DFT results

CrFe2Pd8 in C2/m, (001) surface, 11.6 Å film / HISS (remark: not the ground state) / WF 4.5 eV
La<sub>2</sub>InGe in Amm2, no. 38, (010) face, film thickness 13.9 Å / HSE06 hybrid DFT / WF 3.1 eV
YScAgZn in F-43m, no. 216, (110) face, film thickness 9.8 Å / AM05 / WF 2.8 eV
HfCuGe2 in P4/nmm, (101) surface, 6.9 Å film / DFT-LDA / WF 5.1 eV
LaZr8 in I4/mmm, (001) surface, 9.0 Å film / r2SCAN+SOC / WF 3.6 eV
Y<sub>3</sub>Al in Pm-3m, no. 221, (111) face, film thickness 8.2 Å / DFT (PBEsol) / WF 3.5 eV
AlBiS2 in P2/c, (010) surface, 10.5 Å film / rev-vdW-DF2 / WF 5.2 eV
NiCu2Al2, (0001) film, about 10 Å thick (on the ordered crystal's own axes), with In for the outermost Al / r2SCAN meta-GGA / WF 3.6 eV
CaIrSn in P4/nmm, no. 129, (100) face, film thickness 11.0 Å / DFT (PBEsol) / WF 3.5 eV
Y<sub>5</sub>Pd<sub>4</sub>In in P4/mmm, no. 123, (110) face, film thickness 7.4 Å / r2SCAN+SOC / WF 3.4 eV
YNi<sub>4</sub>ZnSn<sub>2</sub> in R-3m, no. 166, (11-20) face, film thickness 10.5 Å / HSE06 hybrid DFT / WF 4.4 eV
PtPd<sub>2</sub>Te<sub>3</sub>Se<sub>3</sub> in P3m1, no. 156, (11-20) face, film thickness 3.9 Å / r2SCAN meta-GGA / WF 4.8 eV
In3PAs2 in P-3m1, (10-10) surface, 10.2 Å film / HISS / WF 4.7 eV
CaLa<sub>4</sub>Y in P4/mmm, no. 123, (110) face, film thickness 10.4 Å / DFT (PBEsol) / WF 2.9 eV
TaRu in Cmmm, (110) surface, 9.0 Å film / r2SCAN+rVV10 / WF 4.6 eV
Ca<sub>3</sub>MgIn in Cmcm, no. 63, (001) face, film thickness 5.4 Å / DFT-LDA / WF 3.1 eV
HfZrRuRh in F-43m, no. 216, (110) face, film thickness 6.9 Å / DFT (PBEsol) / WF 4.3 eV
SrAl, (11-20) film, film thickness ~9 Å / N12 / WF 2.9 eV
Y<sub>5</sub>CS<sub>5</sub> in C2/m, no. 12, (100) face, film thickness 11.5 Å / DFT (PBEsol) / WF 3.5 eV
Rh<sub>3</sub>GeBi<sub>2</sub> in Cmc2<sub>1</sub>, no. 36, (100) face, film thickness 11.6 Å / rev-vdW-DF2 / WF 4.4 eV
LaPdAuAg in R3m, no. 160, (11-20) face, film thickness 6.9 Å / DFT (PBEsol) / WF 4.0 eV
BaSrGe3 in Cmcm, (001) surface, 4.2 Å film / rev-vdW-DF2 / WF 3.0 eV
MoSi2-type Au2Al in I4/mmm, (100) surface, 11.7 Å film / HSE06 hybrid DFT / WF 4.5 eV
Hf<sub>2</sub>Rh<sub>2</sub>Au in P4/mbm, no. 127, (101) face, film thickness 10.3 Å / optB88-vdW / WF 3.6 eV